Formula, Symmetry, System, Theory, Ionization energy [eV]
InTaS2Se2 (001), P21/c, 12.7 Å film, DFT (PBE), 5.8
InAl2Sb3, P3m1, "(11-20) surface, 6.7 Å film", AM05, 4.7
Cd2Zn3S4Se (11-20), R3m, 7.9 Å film, HSE06 hybrid DFT, 6.6
In2CS (11-20), R3m, 7.6 Å film, DFT (PBEsol), 5.0